Computed values

Crystal & Symmetry & Case & Method & Remark & Result & experimental value \\
\hline
N & Immm & at 6 GPa & DFT-r2SCAN & doubtful & hole effective mass mh* harmonically averaged over directions 2.990 mₑ & - \\
C2Cl4N3P & Cmcm & at a pressure of 0.5 GPa & rVV10 & - & hole effective mass mh* harmonically averaged over directions 1.607 mₑ & - \\
GaS & R-3m & +1% biaxial strain in the (10-10) plane & r²SCAN+rVV10 & - & hole effective mass mh* harmonically averaged over directions 0.550 mₑ & - \\
Hf2ZrBaO7 & C2 & same cell size and shape as BaZrTi2O7 & DFT-r2SCAN & doubtful & hole effective mass mh* harmonically averaged over directions 2.273 mₑ & - \\
Be3N2 & P63/mmc & biaxially strained by +3% in the (0001) plane, cell otherwise fixed & DFT-r2SCAN & - & hole effective mass mh* harmonically averaged over directions 0.769 mₑ; strain-induced change in total energy 21.33 meV/atom; half-trace of the in-plane stress tensor (compression negative) 15.98 GPa & - \\
chalcopyrite CdSnP2 & I-42d & -1% biaxial strain in the (100) plane & DFT-r2SCAN & - & hole effective mass mh* harmonically averaged over directions 0.156 mₑ; strain-induced change in total energy 1.520 meV/atom; half-trace of the in-plane stress tensor (compression negative) -0.895 GPa & - \\
Ti2Al2O7 & C2/c & at a pressure of 3 GPa & TPSS & doubtful & hole effective mass mh* harmonically averaged over directions 2.967 mₑ & - \\
C26H26I2N2S3 & P-1 & - & PBEsol+D3(BJ) & - & hole effective mass mh* harmonically averaged over directions 4.770 mₑ & - \\
pyrochlore Bi2Sn2O7 & Fd-3m & +2% biaxial strain in the (110) plane & DFT-PBEsol & doubtful & hole effective mass mh* harmonically averaged over directions 3.094 mₑ & - \\
6H-SiC & P63mc & +1.5% shear strain between [1-100] and [11-20] & DFT-PBEsol & - & hole effective mass mh* harmonically averaged over directions 0.705 mₑ; median of the optical transition energies 7.183 eV; strain-induced change in total energy 1.381 meV/atom; shear stress 2.821 GPa & unstrained SiC (6H, P63mc): hole mass = 1 m_e \\
ordered Cd0.75Hg0.25Te & Fmm2 & - & DFT-r2SCAN & - & hole effective mass mh* harmonically averaged over directions 0.147 mₑ & - \\
SnFeLaBaO6 & Pc & - & DFT-r2SCAN & not the ground state; doubtful & hole effective mass mh* harmonically averaged over directions 1.445 mₑ & - \\
ordered ZrS0.8Se1.2 & P3m1 & - & r²SCAN+D3(BJ) & - & hole effective mass mh* harmonically averaged over directions 0.295 mₑ & - \\
CdTeO4 & Pmn21 & - & DFT (LDA) & - & hole effective mass mh* harmonically averaged over directions 2.016 mₑ & - \\
Bi2BaO4 & R-3m & - & DFT (LDA) & - & hole effective mass mh* harmonically averaged over directions 1.335 mₑ & - \\
BiTlNaCs & R3m & - & optB86b-vdW & - & hole effective mass mh* harmonically averaged over directions 0.449 mₑ & - \\